CdCsH6Rh [P312, #149] was studied in r²SCAN, where its electron density-of-states effective mass equals 2.0 m_0, its electron effective density of states (Nc) at 300 K equals 7.3e+19 cm⁻³, its E_CB2 − E_CB1 equals 1.62 eV, its hole effective mass equals 1.1 m_0, its hole density-of-states effective mass equals 1.7 m_0 and its hole effective density of states (Nv) at 300 K equals 5.5e+19 cm⁻³.
Within r2SCAN+U, Ca5MnO33Pb9Si9 [P-6, #174] is found to have an electron density-of-states effective mass of 9.8 m_0, an electron effective density of states (Nc) at 300 K of 7.7e+20 cm⁻³, an energy offset of the next same-spin conduction band of 0.26 eV, an energy distance to the bottom of the conduction band of opposite spin of 0.01 eV, a hole effective mass of 45 m_0 and a hole density-of-states effective mass of 10 m_0.
Cr2Li2O7Pa [Cm, #8] was studied in r2SCAN+U, where its electron density-of-states effective mass equals 2.4 m_0, its electron effective density of states (Nc) at 300 K equals 9.2e+19 cm⁻³, its energy offset of the next same-spin conduction band equals 1.56 eV, its energy distance to the bottom of the conduction band of opposite spin equals 1.81 eV, its hole effective mass equals 1.8 m_0 and its hole density-of-states effective mass equals 2.5 m_0.
BaO8PtS2 [C2/m, #12] was studied in r²SCAN, where its electron density-of-states effective mass equals 10 m_0, its electron effective density of states (Nc) at 300 K equals 8.5e+20 cm⁻³, its E_CB2 − E_CB1 equals 3.35 eV, its hole effective mass equals 3.8 m_0, its hole density-of-states effective mass equals 8.5 m_0 and its hole effective density of states (Nv) at 300 K equals 6.3e+20 cm⁻³.